Computed values

L12 Pt3Ga in No. 221 by r2SCAN → shear modulus G 87 GPa, modulus of elasticity in tension 234 GPa
ErInTe2 in No. 166 by r2SCAN+rVV10 → shear modulus G 23 GPa, modulus of elasticity in tension 56 GPa